Q: What does r²SCAN+U give for Bi2NiCoO6 in P21/c?
A: The free-carrier plasma frequency is 1.60 eV, the RMS Fermi velocity is 1.74 ×10⁵ m/s, the ρλ is 35.4 ×10⁻¹⁶ Ω m², the lowest Drude plasma frequency is 1.32 eV, the maximum plasma energy ħω_p is 2.00 eV and the ρ × λ (best axis) is 24.6 ×10⁻¹⁶ Ω m².

Q: What does DFT-r2SCAN give for Zr$_{3}$RhPt$_{2}$Zn$_{3}$ in P$\bar{6}$2m, no. 189?
A: The free-carrier plasma frequency is 3.27 eV, the RMS Fermi velocity is 3.34 ×10⁵ m/s, the ρλ is 16.6 ×10⁻¹⁶ Ω m², the lowest Drude plasma frequency is 2.97 eV, the maximum plasma energy ħω_p is 3.81 eV and the ρ × λ (best axis) is 13.2 ×10⁻¹⁶ Ω m².